dissociation of adsorbed CH3CH(CH3)CH3 into CH3CH(CH2)CH3* and H* on Al-terminated θ-CuAl2(001) / RPBE//rev-vdW-DF2 (remark: not checked against measurements) / reaction energy (each species adsorbed separately): 0.44 eV
stepped 4H-SiC(000-1) surface with bilayer steps, H-terminated except at the reaction site, reaction Cl* + H* → HCl(g) (recombinative desorption) at an atom of a step's edge and the lower terrace's nearest (Si-Cl and C-H), 2.62 nm² cell / HSE06-D3(BJ)//r2SCAN+rVV10 (remark: not checked against measurements) / reaction energy (to the separated products): 4.81 eV / reaction energy (to the adsorbed products, before desorption): 4.30 eV / desorption energy of the gaseous product: 0.51 eV
reaction Ir(CH2CHCHCH2)(Cp)* + H* → Ir(CH2CHCHCH2)* + CpH* on Ir(211) / optB88-vdW//rev-vdW-DF2 (remark: this method puts whole depositions too far uphill) / reaction energy (each species adsorbed separately): -1.63 eV
reaction Sc(CH3C(O)CHC(CH2)O)(acac)* → Sc(acac)* + CH3C(O)CHC(CH2)O* on Al/Sc-terminated Al3Sc(111), acac: acetylacetonate / r2SCAN+rVV10//rev-vdW-DF2 (remark: this method puts whole depositions too far uphill) / reaction energy (each species adsorbed separately): 0.66 eV
clean Cu(111), reaction Mo(cht)(CO)3 → C10H7MoO3* + H* (by C-H scission; Mo(cht)(CO)3 = tricarbonyl(cycloheptatriene)molybdenum), 0.88 nm² cell / optB88-vdW//r2SCAN+rVV10 (remark: not checked against measurements) / reaction energy (from the separated reactants to the adsorbed products): -0.57 eV
the reaction Al(acac)Cl* → AlCl* + acac* on Al/Co-terminated CoAl(110), acac: acetylacetonate / optB88-vdW//rev-vdW-DF2 (remark: this method puts whole depositions too far uphill; the program warned about an electronic state) / reaction energy (each species adsorbed separately): 0.64 eV
surface decomposition of TaHF4* to TaF4* + H* on the Al termination of Al3Ta(110) / optB88-vdW//rev-vdW-DF2 (remark: this method puts whole depositions too far uphill) / reaction energy (each species adsorbed separately): 0.32 eV
the reaction CNH2* → NH2* + C* on Al/Rh-terminated RhAl(110) / r2SCAN+rVV10//rev-vdW-DF2 (remark: not checked against measurements) / reaction energy (each species adsorbed separately): 0.83 eV
amorphous Al2O3 with 7.2 OH per nm², reaction O-[C6H15Si]* + MoCl5 → O-MoCl4* + [C6H15Si]Cl at a full inhibitor layer of butyl(dimethylamino)dimethylsilane (bound by SiMe2(nBu)(NMe2) + H* → SiC6H15* + C2H7N; 2.7 per nm²), 1.11 nm² cell / optB88-vdW//r2SCAN+rVV10 (remark: not checked against measurements; one patch of a glass that a learned potential made; the separated products may be too high; the slab has a lower form) / reaction energy (from the separated reactants to the separated products): 0.05 eV
low-cristobalite SiO2(101) carrying 4.9 surface-bound Cl per nm², reaction HfCl4 → HfCl3* + Cl* (opening one of the surface's Si-O bonds), 1.63 nm² cell / HSE06-D3(BJ)//r2SCAN+rVV10 (remark: not checked against measurements) / reaction energy (from the separated reactants to the adsorbed products): 1.39 eV
the reaction NO* → N* + O* on Si-terminated Mo3Si(110) / RPBE//rev-vdW-DF2 (remark: not checked against measurements) / reaction energy (each species adsorbed separately): -1.65 eV
(110) surface of silicon with every outermost atom terminated by a single hydrogen atom, etch step (*Si)(*SiH)2SiH + H(g) → (*SiH)2SiH2 + *Si• (H• breaking the Si-Si back bond), 1.25 nm² cell / HSE06-D3(BJ)//r2SCAN+rVV10 with a ωB97M-V cluster correction (remark: not checked against measurements) / reaction energy (from the separated reactants to the product): -0.93 eV
Al(CH3)3F* → Al(CH3)2F* + CH3* step on the Al-terminated (110) facet of γ-TiAl / RPBE//rev-vdW-DF2 (remark: this method puts whole depositions too far uphill) / reaction energy (each species adsorbed separately): -0.21 eV
elementary step CH3N(C)CH2CN(CH)CH3* + * → CH3N(C)CH2CNCH3* + CH* on Ni(111) / rev-vdW-DF2 (remark: not checked against measurements) / reaction energy (each species adsorbed separately): -0.81 eV
clean Al(111), reaction MoO2Cl2 → MoOCl2* + O* (dissociative adsorption), 1.10 nm² cell / r2SCAN+rVV10 (remark: not checked against measurements; other bonds change too) / reaction energy (from the separated reactants to the product): -4.10 eV
*CH3CCHC(CH)O + *O → *CH3CCHC(C)O + *OH on Mo(321) / r2SCAN+rVV10//rev-vdW-DF2 (remark: not checked against measurements) / reaction energy (each species adsorbed separately): 0.13 eV
Al(CH3)2(a) + WOCl4(a) → Al(CH3)2Cl(a) + WOCl3(a) on a W(110) surface / r2SCAN+rVV10//rev-vdW-DF2 (remark: this method puts whole depositions too far uphill) / reaction energy (each species adsorbed separately): -0.87 eV
Si0.5Ge0.5(100)(2×1) with one F per dimer atom, etch step (*Si)2GeF2 + F(g) → (*Si)GeF3 + *Si• (F• breaking the Ge-Si back bond, from the Ge side; once the site has reacted with 1 F2), at a site where one Ge atom starts bonded to F at 1.72, F at 1.77, Si at 2.39, Si at 2.40 Å, 1.22 nm² cell / rev-vdW-DF2//r2SCAN+rVV10 (remark: not checked against measurements; one random arrangement of the alloy; the path was followed in a higher electronic state) / reaction energy (from the separated reactants to the product): -3.20 eV
Al2SiO5 in the amorphous state, reaction Al-O + H2O → Al-OH + H-O of one molecule with one Al-O bond, at one 1.7 Å bond picked for a low transition state and for a low product, with the attacked Al bonded to 4 O, and the leaving O to 2 Al at an angle of 126° to the bond / r2SCAN on r2SCAN+rVV10 geometries (remark: the same calculation in r2SCAN+rVV10 missed its lab check on reaction energies; a learned potential made the glass; other bonds change too; the search is unsure in glasses with a metal; the attacked bond doesn't fully break) / reaction energy (from the free gas and the empty glass, negative if favourable): -1.63 eV
amorphous MoO3 surface bearing 4.1 OH groups per square nanometer, a model of the native oxide on Mo metal, reaction C2H5O* → C2H4 + OH* at a full inhibitor layer of ethanol (bound by EtOH + OH* → C2H5O* + H2O; 3.4 per nm²), 1.46 nm² cell / optB88-vdW//r2SCAN+rVV10 (remark: r2SCAN+rVV10 missed its lab check on layers' densities and losses; one patch of a glass that a learned potential made) / reaction energy (to the separated products): 1.07 eV
reaction Ti(CH3CH(CH3)O)3(NH)* + H* → Ti(CH3CH(CH3)O)2(NH)* + CH3CH(CH3)OH* on N/Ti-terminated TiN(100) / rev-vdW-DF2 (remark: this method puts whole depositions too far uphill) / reaction energy (each species adsorbed separately): 1.14 eV
cyclo[CH2CH2CHCHCH2CHCHCH]* + * → cyclo[CCH2CH2CHCHCHCH2CH]* + H* on IrAl(110) (Al/Ir-terminated) / optB88-vdW//rev-vdW-DF2 (remark: not checked against measurements) / reaction energy (each species adsorbed separately): -0.14 eV
reaction TaCp(CO)4* → Ta(CO)4* + (Cp)* on Si-terminated TaSi2(10-12) / rev-vdW-DF2 (remark: this method puts whole depositions too far uphill; the surface itself rearranges) / reaction energy (each species adsorbed separately): -0.63 eV
amorphous Si3N4 with 4.3 NH2 and 4.3 NH per nm², reaction N-H* + SiH3Cl → N-SiH2Cl* + H2, 1.16 nm² cell / ωB97M-V//r2SCAN+rVV10 (remark: not checked against measurements; its edge-sharing tetrahedra may be unusually reactive; one patch of a glass that a learned potential made; other bonds change too; the slab has a lower form) / reaction energy (from the separated reactants to the adsorbed products): -1.20 eV / reaction energy (from the separated reactants to the separated products): -1.08 eV / desorption energy of the gaseous product: 0.11 eV
amorphous HfO2 with 6.7 OH/nm², reaction O-H* + Hf(NMe2)4 → O-Hf(NMe2)3* + HNMe2 (Hf(NMe2)4 = tetrakis(dimethylamido)hafnium) at a full inhibitor layer of benzenethiol (bound by PhSH + OH* → C6H5S* + H2O; 4.2 per nm²), less one molecule per cell,, 1.19 nm² cell / rev-vdW-DF2//r2SCAN+rVV10 (remark: not checked against measurements; a surface atom is drawn up, over an unknown barrier; one patch of a glass that a learned potential made; the separated products may be too high) / reaction energy (from the separated reactants to the separated products): 0.22 eV
the reaction CH3CNCH3* → CH3NCCH2* + H* on Ru(10-11) / optB88-vdW//rev-vdW-DF2 (remark: not checked against measurements) / reaction energy (each species adsorbed separately): -0.20 eV
CH2CH* → CH2* + CH* on Si-terminated NiSi2(111) / RPBE//rev-vdW-DF2 (remark: not checked against measurements) / reaction energy (each species adsorbed separately): 1.19 eV
reaction SiH4* + Cl* → SiH3* + HCl* on Mo/Si-terminated tetragonal MoSi2(110) / r2SCAN+rVV10//rev-vdW-DF2 (remark: not checked against measurements) / reaction energy (each species adsorbed separately): 1.29 eV
the reaction acac* + HCOOH* → Hacac* + HCOO* on Co(0001), Hacac: acetylacetone (enol), acac: acetylacetonate / rev-vdW-DF2 (remark: not checked against measurements) / reaction energy (each species adsorbed separately): -0.16 eV
the reaction CH3CHCH2N(CH3)CH3* → CH3N(CH3)CH2CHCH2* + H* on Ni/Si-terminated NiSi(111) / r2SCAN+rVV10//rev-vdW-DF2 (remark: not checked against measurements) / reaction energy (each species adsorbed separately): -0.27 eV
a-SiC:H with 42 at.% H (modeled as Si40C44H60), reaction Si-Si + HCl → Si-Cl + H-Si of one molecule with one Si-Si bond, at one 2.4 Å bond picked as typical, with the attacked Si bonded to 1 H, 1 C and 2 Si, and the leaving Si to 3 C and 1 Si at angles of 89°, 111° and 119° to the bond / PBE0-D3(BJ) on r2SCAN+rVV10 geometries (remark: the same calculation in r2SCAN+rVV10 missed its lab check on reaction energies; the glass is a bond-switching model) / reaction energy (from the free gas and the empty glass, negative if favourable): 0.45 eV
fragmentation of surface-bound MoO(HCl)NCl2 into surface-bound MoONCl2 and HCl on the (001) face of beta-Mo2N terminated by molybdenum and nitrogen / r2SCAN+rVV10//rev-vdW-DF2 (remark: this method puts whole depositions too far uphill) / reaction energy (each species adsorbed separately): -0.31 eV